DFT results

Ni$_{8}$Ga$_{2}$Sb (C2/m, #12) by DFT-r2SCAN => perceptual lightness L* 79, CIE 1976 a* coordinate 1, CIELAB b* 10, CIELAB chroma 10
SrNiPdZn (R3m) by DFT-r2SCAN => perceptual lightness L* 78, CIE 1976 a* coordinate -1, CIELAB b* 1, CIELAB chroma 2
LaPd$_{6}$Ge$_{4}$ (P-6m2, #187) by DFT-r2SCAN => perceptual lightness L* 76, CIE 1976 a* coordinate -1, CIELAB b* 3, CIELAB chroma 3
Hf$_{3}$Pd$_{2}$CuZn$_{3}$ (P-62m, #189) by DFT-r2SCAN => perceptual lightness L* 80, CIE 1976 a* coordinate -3, CIELAB b* 4, CIELAB chroma 5
hexagonal close-packed nickel by DFT-r2SCAN => perceptual lightness L* 87, CIE 1976 a* coordinate 0.00, CIELAB b* 3, CIELAB chroma 3
Zr$_{2}$Ni$_{3}$Sn$_{2}$ (R3m, #160) by DFT-r2SCAN => perceptual lightness L* 74, CIE 1976 a* coordinate -1, CIELAB b* 2, CIELAB chroma 2
YScS (Pmmn, #59) by DFT-r2SCAN => perceptual lightness L* 74, CIE 1976 a* coordinate 1, CIELAB b* 6, CIELAB chroma 6
La$_{2}$Pd$_{4}$InGa (P-3m1, #164) by DFT-r2SCAN => perceptual lightness L* 69, CIE 1976 a* coordinate 11, CIELAB b* 2, CIELAB chroma 11
YPd$_{8}$Zn$_{2}$ (C2/m, #12) by DFT-r2SCAN => perceptual lightness L* 81, CIE 1976 a* coordinate 0.00, CIELAB b* 3, CIELAB chroma 3
LaRhN$_{3}$ (Cmmm, #65) by DFT-r2SCAN => perceptual lightness L* 71, CIE 1976 a* coordinate -3, CIELAB b* -2, CIELAB chroma 4
AuZn$_{3}$ (P6$_{3}$/mmc, #194) by DFT-r2SCAN => perceptual lightness L* 86, CIE 1976 a* coordinate -2, CIELAB b* -6, CIELAB chroma 7
La$_{4}$Zn$_{3}$Ge (P4/mmm, #123) by DFT-r2SCAN => perceptual lightness L* 81, CIE 1976 a* coordinate -3, CIELAB b* 3, CIELAB chroma 4
Ta$_{2}$Nb$_{3}$Ru (Cmmm, #65) by DFT-r2SCAN => perceptual lightness L* 83, CIE 1976 a* coordinate 0.00, CIELAB b* 3, CIELAB chroma 3
Sr2AgSb2 (C2/m) by r2SCAN+rVV10 => perceptual lightness L* 72, CIE 1976 a* coordinate -2, CIELAB b* 2, CIELAB chroma 3
Hg$_{2}$TeS (I-42d, #122) by r2SCAN+rVV10 => perceptual lightness L* 66, CIE 1976 a* coordinate -1, CIELAB b* 5, CIELAB chroma 5
Cu$_{13}$Al$_{3}$ (Amm2, #38) by DFT-r2SCAN => perceptual lightness L* 83, CIE 1976 a* coordinate 13, CIELAB b* 10, CIELAB chroma 16